Simulation summary

According to r²SCAN, an O atom (bonded to 2 In, 1 Ga and 1 Zn; 2.78 Å from the defect) at an O vacancy holding one H (charge -1; as H on metal; the missing O was bonded to 1 In and 3 Zn; nearest metals In at 1.6 Å, In at 1.8 Å, Zn at 2.0 Å, Zn at 3.6 Å and In at 3.9 Å) in amorphous InGaZnO4 generated with a cooling rate of 270 K/ps (remark: such values missed their lab check; a learned potential made the glass; metals trap two of the electrons, and in HSE06 such forms are almost never as stable as charge +1; includes a lasting rearrangement of the glass; the sign means little, as η is near 1) has a ¹⁷O C_Q of 3.42 MHz and an asymmetry parameter η of the electric field gradient tensor of 0.99.